Computed values

| crystal | space group | measured | functional | result |
|---|---|---|---|---|
| RbAt | Fm-3m | - | r2SCAN+rVV10 | D_calc 4.71 g cm⁻³; E_compound − E_competing phases -254 meV atom⁻¹ |
| ThPd | Cmcm, no. 63 | - | r2SCAN meta-GGA | D_calc 11.38 g cm⁻³; E_compound − E_competing phases 6 meV atom⁻¹; E_coh per atom 5.78 eV per atom; total DOS at the Fermi energy 0.76 per eV per atom |
| K₄Br₃Cl | Pm3̄m, no. 221 | - | r2SCAN+rVV10 | D_calc 2.64 g cm⁻³; E_compound − E_competing phases 7 meV atom⁻¹; E_coh per atom 3.23 eV per atom |
| PtZnSn | F4̄3m, no. 216 | - | DFT (PBEsol) | D_calc 10.88 g cm⁻³; total DOS at the Fermi energy 0.38 per eV per atom |
| NaCl-type yttrium monotelluride | - | - | r2SCAN+rVV10 | D_calc 6.22 g cm⁻³; E_compound − E_competing phases 35 meV atom⁻¹; E_coh per atom 4.97 eV per atom; total DOS at the Fermi energy 0.56 per eV per atom |
| Th₂Au₂Zn | P4/mbm, no. 127 | - | r2SCAN meta-GGA | D_calc 12.44 g cm⁻³; E_coh per atom 4.59 eV per atom; total DOS at the Fermi energy 0.688 per eV per atom |
| aurous chloride | Cmme, no. 67 | AuCl (I41/amd): density 7.57 g/cm³ | vdW-DF-cx | D_calc 7.71 g cm⁻³ |
| SrCaGaSbO₆ | R3, no. 146 | - | r2SCAN meta-GGA | D_calc 5.81 g cm⁻³; E_compound − E_competing phases 22 meV atom⁻¹; E_coh per atom 5.09 eV per atom |